Simulation summary

[PBEsol] Mg2ZnO3 in P-3m1, +0.75% biaxial strain in the (0001) plane: lattice constant a = 3.019 Å, lattice constant c = 7.279 Å, density = 4.682 g/cm³, mean distance to the nearest neighbour = 2.114 Å, shortest distance from Mg to its first shell of neighbours = 2.105 Å, longest distance from Mg to its first shell of neighbours = 2.122 Å
[PBEsol] SnSiC2 in P63mc, -1.5% uniaxial strain along [0001], other dimensions held (remark: doubtful: it includes the strain energy of another functional's geometry): energy relative to the unstrained cell = 0.350 meV/atom